Calculations on a neutral Ga vacancy in tetragonal Ga2Pd5Y (#139) with r²SCAN yield a change of the net moment by a vacancy of 0.00 μB.
With r²SCAN, we obtain for Al31S (P4mm) (no spin) a density of 2.81 g/cm³, a cohesive energy of 3.55 eV/atom and a states at Fermi level of 0.362 per eV per atom.
Calculations on Bi4SiSe7 (P-3m1) with r2SCAN+rVV10 yield a shear modulus of 23 GPa and a Young's modulus of 56 GPa.
With r2SCAN+rVV10, we obtain for stannite HgCu2SiTe4 an elongation of the equilibrium shape of 1, a flatness of the equilibrium shape of 1.15, a share of the equilibrium shape on its main form of face of 36 %, a mean surface energy of the equilibrium shape of 0.50 J/m², a formation energy of a 5 nm particle of -0.019 eV per atom and a sphericity of the equilibrium shape of 0.95.